First-principles data

[r2SCAN+rVV10] bare Mo(110) surface, full inhibitor layer of tris(dimethylamino)(methyl)silane (bound by SiMe(NMe2)3 → SiC5H15N2* + C2H6N*), surface cell area 1.54 nm², 1.3 molecules nm⁻²: electron work function = 2.78 eV
[rev-vdW-DF2] adlayer of atomic O on Al-terminated γ-TiAl(110), simulation cell of 1.37 nm² in the surface plane (remark: the surface itself rearranges; lies above a mixture of thinner and denser layers in rev-vdW-DF2): Φ at 6.6 adsorbates per nm² = 4.28 eV, average QTAIM (Bader) charge per adsorbate at 6.6 nm⁻² = -1.63 e, Φ at 8.8 adsorbates per nm² = 4.83 eV, average QTAIM (Bader) charge per adsorbate at 8.8 nm⁻² = -1.60 e, Φ at 11.0 adsorbates per nm² = 4.67 eV, average QTAIM (Bader) charge per adsorbate at 11.0 nm⁻² = -1.57 e
[r2SCAN+rVV10] fully strained (unrelaxed in-plane) epitaxial Ag layer on Mg(0001), 1 monolayer: WF = 4.24 eV, shortest bond from the contact layer to a substrate Mg atom = 2.80 Å, surface-layer spin moment per atom, magnitude, from Hirshfeld analysis = 0.00 Bohr magnetons, d-band center of the topmost atomic layer (EF = 0) = -4.58 eV
[PBEsol on rescaled r2SCAN geometries] Cu in Fm-3m, unsupported nanowire of diameter 0.99 nm with its axis along [111], made, 42 atoms in one repeat length (remark: this method missed its lab check on elements' work functions): work function Φ = 4.38 eV
[RPBE on rescaled r2SCAN geometries] WSi2 in I4/mmm, unsupported nanowire of diameter 1.26 nm with its axis along [110], made, 42-atom W14Si28 repeat unit (remark: this method missed its lab check on elements' work functions): work function Φ = 4.31 eV
[rev-vdW-DF2] NO/W(110), simulation cell of 1.14 nm² in the surface plane (remark: at best metastable in rev-vdW-DF2): Φ at 0.9 adsorbates per nm² = 5.21 eV, average QTAIM (Bader) charge per adsorbate at 0.9 nm⁻² = -1.40 e, Φ at 3.5 adsorbates per nm² = 5.67 eV, average QTAIM (Bader) charge per adsorbate at 3.5 nm⁻² = -1.40 e, Φ at 5.3 adsorbates per nm² = 5.91 eV, average QTAIM (Bader) charge per adsorbate at 5.3 nm⁻² = -1.34 e
[r2SCAN meta-GGA] TiSi2 in Fddd, unsupported 0.64-nm-thick nanosheet with (001) faces, made, slab of 3 atomic planes, indexed with a shortest and c longest (remark: this method missed its lab check on elements' work functions): work function Φ = 3.78 eV
[r2SCAN+rVV10] lone Mo atom on free-standing graphene with a single C vacancy, strained by +2% biaxially, relaxed adsorbed position, 71 atoms per periodic cell of the sheet: Φ (atom side) = 3.83 eV